tetragonal Mn₂Rh in I4/mmm, #139; r2SCAN+rVV10; mass per unit volume 8.48 g/cm3; formation energy ΔEcp relative to the most competing phases -39 meV per atom; cohesive energy Ec 4.65 eV atom⁻¹; total density of states (TDOS) at EF 0.20 per eV per atom
orthorhombic Li₂CdCl₄ in Imma, #74; r2SCAN meta-GGA; mass per unit volume 2.95 g/cm3; formation energy ΔEcp relative to the most competing phases -1 meV per atom; cohesive energy Ec 3.12 eV atom⁻¹
cubic YAuPb in F4̄3m, #216; DFT-LDA; mass per unit volume 11.02 g/cm3; formation energy ΔEcp relative to the most competing phases -67 meV per atom; total density of states (TDOS) at EF 0.05 per eV per atom
Ti7WAl24 in P4/mmm; r2SCAN meta-GGA; mass per unit volume 3.90 g/cm3; formation energy ΔEcp relative to the most competing phases 1 meV per atom; cohesive energy Ec 4.38 eV atom⁻¹; total density of states (TDOS) at EF 0.35 per eV per atom